Calculated properties

With PET-OMat-S (machine-learned potential), we obtain for PbSi5C6 (P-4m2) a C44 of 163.9 GPa, a Poisson's ratio from the Hill-averaged bulk and shear moduli of 0.183, a longitudinal sound velocity v_l (polycrystalline) of 8.656 km s⁻¹, a v_t (polycrystal) of 5.390 km s⁻¹ and an elastic-constant Debye temperature T_D of 781.1 K.